A surface N atom (bonded to 2 H and Si, and to B of the adsorbate; 0.9 Å below the adsorbate-free surface's top heavy atom) beside reacted B2H6 (rearranged) on a-Si$_3$N$_4$ surface at coverages of 4.3 nm⁻² for NH$_2$ and 4.3 nm⁻² for NH (surface coverage 0.86 nm⁻²) was studied in r2SCAN on r2SCAN+rVV10 geometries (remark: one small patch, and a learned potential made the glass; the surface is metastable, as it has a lower form; other products may be lower), where its Bader charge on N in the ground state equals -1.66 e and its final-state partial charge on N from Bader analysis, including the charge of the core hole equals -1.47 e.